First-principles data

* H_i in low-density a-InGaZnO₄ (ρ = 5.24 g/cm³), model 1 (168 atoms/cell), Fermi level at EC, reservoir ½H₂: HSE06 (relaxed in HSE06) (remark: a learned potential made the glass; not checked against measurements) formation energy at the most stable site in charge state +1 -0.69 eV, energy of formation at the most favourable site (charge -1, only the hydride included at -1) -0.06 eV, energy of formation at the most favourable site as a hydroxyl group with two neighbouring trapped electrons (charge -1) -0.98 eV